Calculated properties

Nb12InGa3 [Pmmm] by DFT (r2SCAN) -> number of electrons in occupied 4d states per Nb atom 4.2, barycentre of the filled part of the Nb 4d band referenced to the Fermi energy -1.86 eV, number of electrons in occupied 5s states per In atom 1.0, barycentre of the filled part of the In 5s band referenced to the Fermi energy -6.55 eV, number of electrons in occupied 5p states per In atom 2.3, barycentre of the filled part of the In 5p band referenced to the Fermi energy -2.63 eV
Sr3La3YTe8 [R-3m] by r2SCAN+rVV10 -> number of electrons in occupied 5p states per Te atom 4.8, barycentre of the filled part of the Te 5p band referenced to the Fermi energy -3.54 eV